DFT results

Ge3Ga3Sb3Se2S [P31m]
functional: PBEsol+D3(BJ)
remark: doubtful: it relaxed to a cell whose proportions differ from the given one's by over 8%
mixing energy relative to GeGaSbSe and GeGaSbS in the P3m1 structure: -0.966 meV per atom